Crystal & Space group & Case & Theory & DOS near E_F (about ±0.2 eV) [states/eV per atom] & Mean Fermi velocity ⟨v_F⟩ [10⁵ m/s] & Unscreened plasma energy averaged over polarisation directions [eV] & (ρλ)_avg over directions [10⁻¹⁶ Ω m²] & measured \\
\hline
Ta & Im-3m & at 5 GPa & r2SCAN+rVV10 & 1.216 & 6.403 & 9.143 & 4.204 & Ta (Im-3m) at ambient pressure: plasma energy 6.2 eV \\